First-principles data

a free-standing (011) film of 7 cation layers cut from monoclinic (P21/c) Hf0.5Zr0.5O2, Hf and Zr in alternate planes, bare by r2SCAN+rVV10 (remark: not checked against measurements) => mean bond length in cation plane 7 from the higher-E_vac surface 2.070 angstrom
a free-standing (101) film of 8 cation layers cut from polar orthorhombic (Pca21) ZrO2, polar axis c, 1×2 cell, with 1 × (OH⁻ added on the positive face and H⁺ added on the negative face) per 74 Å² cell by r2SCAN+rVV10 (remark: not checked against measurements) => average bond length in cation layer 7 from the positive polar surface 2.129 angstrom, average bond length in cation layer 8 from the positive polar surface 2.078 angstrom
free-standing (011) slab of polar orthorhombic (Pca21) HfO2 with 8 cation layers, polar axis ∥ c, double-sided NH3 adsorption at 3 per 37 Å² per face by r2SCAN+rVV10 (remark: not checked against measurements) => average bond length in cation layer 7 from the positive polar surface 2.127 angstrom, average bond length in cation layer 8 from the positive polar surface 2.148 angstrom
free-standing wurtzite (P6_3mc) GaN(0001) slab with 10 cation layers, unpassivated by r2SCAN+rVV10 (remark: not checked against measurements; the relaxation didn't fully converge) => average bond length in cation layer 7 from the positive polar surface 1.945 angstrom, average bond length in cation layer 8 from the positive polar surface 1.944 angstrom, average bond length in cation layer 9 from the positive polar surface 1.934 angstrom, average bond length in cation layer 10 from the positive polar surface 1.896 angstrom